Crystal & Symmetry & System & Method & Result \\
\hline
zirconium titanium nitride ZrTi$_{2}$N$_{3}$ & P-3m1 & - & LAK & DOS within ~0.4 eV of E$_{F}$ 0.362 states/eV per atom \\
intermetallic LiAuSn & P6$_{3}$/mmc & Au-site Cd, dopant: Cd, 25% & PBE+D3 & DOS within ~0.4 eV of E$_{F}$ 0.299 states/eV per atom \\
Mo & Im-3m & - & PBE & DOS within ~0.4 eV of E$_{F}$ 0.660 states/eV per atom \\
C15 CaAl$_{2}$ & - & - & LDA & DOS within ~0.4 eV of E$_{F}$ 0.522 states/eV per atom \\
intermetallic LiPd$_{2}$Cu & Fm-3m & Pd-site In, substitution level 1/16 & revPBE & DOS within ~0.4 eV of E$_{F}$ 0.350 states/eV per atom \\
cobalt platinum silicide Co$_{3}$PtSi$_{4}$ & R3 & Si-site Ni (next to 6 Co, 1 Pt and 6 Si), dopant: Ni, 25% & PBEsol & DOS within ~0.4 eV of E$_{F}$ 0.935 states/eV per atom; spin polarisation of the electronic states near the Fermi level -18.75 %; net μ$_{spin}$ per cell 1.116 μ_B; highest spin magnetic moment among all atomic sites 0.317 μ_B \\
intermetallic Co$_{3}$Ni$_{4}$Sn$_{4}$ & P3m1 & - & r2SCAN & DOS within ~0.4 eV of E$_{F}$ 0.680 states/eV per atom; spin polarisation of the electronic states near the Fermi level -39.18 %; highest spin magnetic moment among all atomic sites 1.370 μ_B \\
palladium antimonide PdSb$_{2}$ & Pa-3 & - & PBE & DOS within ~0.4 eV of E$_{F}$ 0.374 states/eV per atom \\